Calculated properties

ordered AlP0.5As0.5 (No. 115), on the lattice of Ga2PAs
functional: PET-OMAD-S+D3(BJ) (machine-learned potential)
bulk modulus B: 85 GPa